* a-Si₂₀.₈B₁₀.₈Ba₂.₂Ge₂.₂O₆₄.₂: r2SCAN (remark: a learned potential made the glass) static relative permittivity 4.63
* a-SiN:H (37 at.% Si, 51 at.% N and 12 at.% H, 2.571 g/cc): r2SCAN (remark: a learned potential made the glass) static relative permittivity 7.13
* a-SiBN:H (30 at.% Si, 15 at.% B, 40 at.% N and 15 at.% H, 2.541 g/cc): r2SCAN (remark: a learned potential made the glass) static relative permittivity 8.09
* amorphous gallium-germanium-antimony-tellurium (20 at.% Ga, 30 at.% Ge, 12 at.% Sb and 38 at.% Te): r2SCAN (remark: a learned potential made the glass) static relative permittivity 21.5
* a-Ta₂₁.₉La₉.₄O₆₈.₈: r2SCAN (remark: a learned potential made the glass) static relative permittivity 20.7
* a-ZrO2–Nb2O5–Bi2O3 (66.7 mol% ZrO2, 26.7 mol% Nb2O5, 6.7 mol% Bi2O3): r2SCAN (remark: a learned potential made the glass) static relative permittivity 22.7
* a-Al₃₅.₈Hf₃.₅O₆₀.₇: r2SCAN (remark: a learned potential made the glass) static relative permittivity 9.67
* a-Ga₁₆.₉Si₁₀.₂W₆.₈O₆₆.₁: r2SCAN (remark: a learned potential made the glass) static relative permittivity 7.44
* amorphous tin-selenium (15 at.% Sn and 85 at.% Se): r2SCAN (remark: a learned potential made the glass) static relative permittivity 9.16
* amorphous germanium-silicon-selenium (26 at.% Ge, 29 at.% Si and 45 at.% Se): r2SCAN (remark: a learned potential made the glass) static relative permittivity 13.0
* amorphous Zr72Ti28 oxide: r2SCAN (remark: a learned potential made the glass) static relative permittivity 27.0
* a-Ta₂₀.₂Sr₁₄.₆O₆₅.₂: r2SCAN (remark: a learned potential made the glass) static relative permittivity 15.3